Calculated properties

compound & case & theory & remark & result \\
\hline
non-crystalline InGaZnO$_4$ formed by cooling at 3 kelvin per picosecond & O atom (bonded to 1 In and 3 Zn at 1.90 to 2.39 Å), defect-free, quenched sample 1 & HSE06 on r2SCAN geometries & such values missed their lab check; a learned potential made the glass; the sign means little, as η is near 1 & ¹⁷O NMR quadrupolar coupling parameter C_Q -3.63 MHz \\
amorphous In-Ga-Zn-O (In:Ga:Zn = 4:2:3) & O atom (bonded to 1 Ga and 3 Zn; 3.22 Å from the defect) at an O vacancy holding one H (charge +1; as H on metal; the missing O was bonded to 3 In; nearest metals In at 2.0 Å, In at 2.5 Å, Zn at 2.8 Å, In at 2.9 Å and In at 3.3 Å) & HSE06 on r2SCAN geometries & such values missed their lab check; a learned potential made the glass & ¹⁷O NMR quadrupolar coupling parameter C_Q -3.86 MHz \\
non-crystalline In-Ga oxide of metal composition In:Ga = 3:1 & O atom (bonded to 2 In and 1 Ga at 1.93 to 2.14 Å), defect-free, quenched sample 4 & LAK on r2SCAN geometries & such values missed their lab check; a learned potential made the glass & ¹⁷O NMR quadrupolar coupling parameter C_Q 5.38 MHz \\
non-crystalline In-Zn oxide of metal composition In:Zn = 1:1 & O atom (bonded to 2 In and 2 Zn; 3.52 Å from the defect) at interstitial H (charge -1; as H on metal; nearest metals In at 2.0 Å, In at 2.0 Å, Zn at 2.8 Å, In at 2.9 Å and In at 3.8 Å) & LAK on r2SCAN geometries & such values missed their lab check; a learned potential made the glass; usually not the lowest form at this charge & ¹⁷O NMR quadrupolar coupling parameter C_Q -1.51 MHz \\
amorphous In-Ga-Zn-O (In:Ga:Zn = 3:1:2) & O atom (bonded to 3 In and 1 Zn at 1.97 to 2.28 Å), defect-free, quenched sample 2 & r²SCAN & such values missed their lab check; a learned potential made the glass; the sign means little, as η is near 1 & ¹⁷O NMR quadrupolar coupling parameter C_Q -1.23 MHz; quadrupolar asymmetry parameter η$_Q$ 0.95 \\
amorphous In-Ga-Zn-O (In:Ga:Zn = 1:3:2) & O atom (bonded to 3 Ga; to 1 In and 2 Ga without the defect; 3.38 Å from the defect) at interstitial H (charge -1; as a hydroxyl; nearest metals Zn at 2.4 Å, In at 2.7 Å, In at 2.8 Å, Ga at 2.8 Å and Ga at 3.0 Å) & LAK on r2SCAN geometries & such values missed their lab check; a learned potential made the glass; it may ionize in a larger cell; metals trap two of the electrons, and in HSE06 such forms are almost never as stable as charge +1 & ¹⁷O NMR quadrupolar coupling parameter C_Q 3.98 MHz \\
non-crystalline In-Ga oxide of metal composition In:Ga = 2:1 & O atom (bonded to 4 In; 3.00 Å from the defect) at interstitial H (charge +1; as a hydroxyl; nearest metals In at 2.4 Å, In at 2.6 Å, In at 2.7 Å, In at 2.7 Å and Ga at 2.9 Å) & HSE06 on r2SCAN geometries & such values missed their lab check; a learned potential made the glass & ¹⁷O NMR quadrupolar coupling parameter C_Q 3.05 MHz \\
amorphous In-Ga-Zn-O (In:Ga:Zn = 10:1:1) & O atom (bonded to 1 In, 1 Ga and 1 Zn; 3.47 Å from the defect) at an O vacancy holding two H (charge +2; as one H on metal and a hydroxyl; the missing O was bonded to 3 In; nearest metals In at 1.8 Å, In at 2.3 Å, In at 2.3 Å, In at 3.2 Å and In at 3.6 Å) & LAK on r2SCAN geometries & such values missed their lab check; a learned potential made the glass & ¹⁷O NMR quadrupolar coupling parameter C_Q 4.85 MHz \\
amorphous In-Ga-Zn-O (In:Ga:Zn = 3:1:1) & O atom (bonded to 1 In and 2 Ga; 3.27 Å from the defect) at an O vacancy holding one H (charge -1; as H on metal; the missing O was bonded to 3 In and 1 Ga; nearest metals Ga at 1.4 Å, In at 2.0 Å, In at 2.5 Å, In at 3.6 Å and Ga at 3.9 Å) & r²SCAN & such values missed their lab check; a learned potential made the glass; metals trap two of the electrons, and in HSE06 such forms are almost never as stable as charge +1 & ¹⁷O NMR quadrupolar coupling parameter C_Q 6.11 MHz; quadrupolar asymmetry parameter η$_Q$ 0.29 \\
amorphous In-Ga-Zn-O (In:Ga:Zn = 1:1:2) & O atom (bonded to 4 Zn at 1.90 to 2.05 Å), defect-free, quenched sample 5 & r2SCAN with semicore states & such values missed their lab check; a learned potential made the glass & ¹⁷O NMR quadrupolar coupling parameter C_Q -0.84 MHz \\
amorphous Ga2O3 & O atom (bonded to 2 Ga; 3.16 Å from the defect) at an O vacancy (charge 0; the missing O was bonded to 4 Ga; nearest metals Ga at 1.4 Å, Ga at 2.0 Å, Ga at 2.1 Å, Ga at 2.2 Å and Ga at 3.4 Å) & HSE06 on r2SCAN geometries & such values missed their lab check; a learned potential made the glass & ¹⁷O NMR quadrupolar coupling parameter C_Q 5.01 MHz \\
non-crystalline In-Zn oxide of metal composition In:Zn = 1:2 & O atom (bonded to 3 In and 1 Zn; 2.97 Å from the defect) at an O vacancy (charge +2; the missing O was bonded to 3 In and 2 Zn; nearest metals Zn at 2.2 Å, In at 2.4 Å, In at 2.4 Å, Zn at 2.4 Å and In at 2.6 Å) & HSE06 on r2SCAN geometries & such values missed their lab check; a learned potential made the glass & ¹⁷O NMR quadrupolar coupling parameter C_Q 1.45 MHz \\
amorphous In-Ga-Zn-O (In:Ga:Zn = 4:1:1) & O atom (bonded to 3 In; 2.79 Å from the defect) at an O vacancy (charge +2; the missing O was bonded to 3 In and 1 Ga; nearest metals In at 2.2 Å, Ga at 2.2 Å, In at 2.4 Å, In at 2.7 Å and Zn at 3.0 Å) & r²SCAN & such values missed their lab check; a learned potential made the glass; includes a lasting rearrangement of the glass & ¹⁷O NMR quadrupolar coupling parameter C_Q -3.07 MHz; quadrupolar asymmetry parameter η$_Q$ 0.74 \\
amorphous In-Ga-Zn oxide (In:Ga:Zn = 5:1:3) & O atom (bonded to 3 In and 1 Zn; 3.40 Å from the defect) at an O vacancy (charge +2; the missing O was bonded to 3 In; nearest metals In at 2.3 Å, In at 2.6 Å, In at 2.6 Å, Zn at 2.9 Å and In at 2.9 Å) & r²SCAN & such values missed their lab check; a learned potential made the glass & ¹⁷O NMR quadrupolar coupling parameter C_Q -2.46 MHz; quadrupolar asymmetry parameter η$_Q$ 0.30 \\
non-crystalline Ga-Zn oxide of metal composition Ga:Zn = 1:2 & O atom (bonded to 3 Zn; 3.13 Å from the defect) at interstitial H (charge -1; as H on metal; nearest metals Ga at 1.6 Å, Zn at 1.8 Å, Zn at 2.8 Å, Ga at 2.9 Å and Ga at 2.9 Å) & HSE06 on r2SCAN geometries & such values missed their lab check; a learned potential made the glass; usually not the lowest form at this charge & ¹⁷O NMR quadrupolar coupling parameter C_Q 2.95 MHz \\
non-crystalline In-Zn oxide of metal composition In:Zn = 1:3 & O atom (bonded to 1 In and 3 Zn at 1.92 to 2.14 Å), defect-free, quenched sample 2 & HSE06 on r2SCAN geometries & such values missed their lab check; a learned potential made the glass & ¹⁷O NMR quadrupolar coupling parameter C_Q -2.40 MHz \\
non-crystalline In-Ga oxide of metal composition In:Ga = 1:2 & O atom (bonded to 2 In and 1 Ga at 1.85 to 2.22 Å), defect-free, quenched sample 2 & r2SCAN with semicore states & such values missed their lab check; a learned potential made the glass & ¹⁷O NMR quadrupolar coupling parameter C_Q 5.90 MHz \\
amorphous In-Ga-Zn-O (In:Ga:Zn = 2:1:1) & O atom (bonded to 1 In, 1 Ga and 1 Zn at 1.81 to 2.09 Å), defect-free, quenched sample 2 & HSE06 on r2SCAN geometries & such values missed their lab check; a learned potential made the glass & ¹⁷O NMR quadrupolar coupling parameter C_Q 6.10 MHz \\
amorphous Ga-Zn oxide (Ga:Zn = 5:1) & O atom (bonded to 3 Ga; 2.64 Å from the defect) at an O vacancy (charge +2; the missing O was bonded to 1 Ga and 2 Zn; nearest metals Ga at 2.3 Å, Zn at 2.9 Å, Ga at 2.9 Å, Zn at 2.9 Å and Ga at 3.3 Å) & HSE06 on r2SCAN geometries & such values missed their lab check; a learned potential made the glass & ¹⁷O NMR quadrupolar coupling parameter C_Q 6.51 MHz \\
non-crystalline Ga-Zn oxide of metal composition Ga:Zn = 1:1 & O atom (bonded to 1 Ga and 3 Zn; 2.74 Å from the defect) at an O vacancy (charge +2; the missing O was bonded to 2 Ga and 2 Zn; nearest metals Ga at 1.8 Å, Ga at 2.4 Å, Zn at 2.5 Å, Zn at 2.8 Å and Zn at 2.8 Å) & LAK on r2SCAN geometries & such values missed their lab check; a learned potential made the glass; includes a lasting rearrangement of the glass & ¹⁷O NMR quadrupolar coupling parameter C_Q 2.40 MHz \\
amorphous In-Ga-Zn oxide (In:Ga:Zn = 2:2:1) & O atom (bonded to 1 In and 2 Ga; 2.80 Å from the defect) at interstitial H (charge +1; as a hydroxyl; nearest metals Ga at 2.5 Å, Ga at 2.5 Å, In at 2.6 Å, Ga at 2.7 Å and In at 3.1 Å) & r²SCAN & such values missed their lab check; a learned potential made the glass & ¹⁷O NMR quadrupolar coupling parameter C_Q 5.07 MHz; quadrupolar asymmetry parameter η$_Q$ 0.53 \\
amorphous In-Ga-Zn oxide (In:Ga:Zn = 1:3:6) & O atom (bonded to 4 Zn; 3.62 Å from the defect) at interstitial H (charge -1; as a hydroxyl; nearest metals Zn at 2.4 Å, Zn at 2.4 Å, Zn at 2.6 Å, Zn at 2.7 Å and In at 2.7 Å) & HSE06 on r2SCAN geometries & such values missed their lab check; a learned potential made the glass; it may ionize in a larger cell; metals trap two of the electrons, and in HSE06 such forms are almost never as stable as charge +1; the sign means little, as η is near 1 & ¹⁷O NMR quadrupolar coupling parameter C_Q -1.32 MHz \\
amorphous In-Ga-Zn-O (In:Ga:Zn = 3:2:1) & O atom (bonded to 4 In at 2.23 to 2.33 Å), defect-free, quenched sample 1 & LAK on r2SCAN geometries & such values missed their lab check; a learned potential made the glass & ¹⁷O NMR quadrupolar coupling parameter C_Q -1.67 MHz \\
amorphous In-Ga oxide (In:Ga = 1:1) & O atom (bonded to 3 In and 1 Ga; 2.97 Å from the defect) at interstitial H (charge -1; as H on metal; nearest metals Ga at 1.6 Å, Ga at 2.0 Å, Ga at 2.8 Å, In at 3.2 Å and In at 3.2 Å) & HSE06 on r2SCAN geometries & such values missed their lab check; a learned potential made the glass; usually not the lowest form at this charge & ¹⁷O NMR quadrupolar coupling parameter C_Q 2.82 MHz \\